DFT results

monoclinic Ga2O3, selenium dopant on an oxygen site, charge +1, spin 1/2, on the O site with 3 Ga at a mean 1.91 Å, about C1 symmetry, nucleus: Se with 3 Ga at 2.32 to 2.51 Å and 1 O at 2.56 Å, part of the defect and with the most spin; PBEsol on HSE06 geometries (remark: this charge is never the stable one; the isotropic part lacks core polarization; in a test radical the isotropic part was over 25% off the all-electron value); selenium-77 isotropic hfcc 256 MHz; uniaxial hyperfine parameter (A∥ − A_iso)/2 of selenium-77 270 MHz
zinc-blende GaAs [F-43m], Se on As's site next to a vacancy of Ga, charge -1, spin 1/2, about Cs symmetry, nucleus: Se with 3 Ga at 2.48 Å, part of the defect, 3.8 Å from the atom with the most spin; PBEsol on HSE06 geometries (remark: probably depends on the cell's size; the isotropic part lacks core polarization; in a test radical the isotropic part was over 25% off the all-electron value); selenium-77 isotropic hfcc -2.96 MHz; uniaxial hyperfine parameter (A∥ − A_iso)/2 of selenium-77 3.35 MHz